Hf₂ZrSeTe₅ (P3m1)
functional: r2SCAN+D3(BJ)
E_f: -1.10 eV/atom

Zn₂SiO₄ (Pbam)
functional: optB86b-vdW
remark: doubtful: it includes the strain energy of another functional's geometry
E_f: -2.06 eV/atom
experimental value: Zn2SiO4 (R-3): formation enthalpy -1636.7 kJ/mol (298 K)

ScCuSSe (C2/m)
functional: r²SCAN
E_f: -1.41 eV/atom

HgZn₃S₃Te (P3m1)
functional: HSE06
E_f: -0.64 eV/atom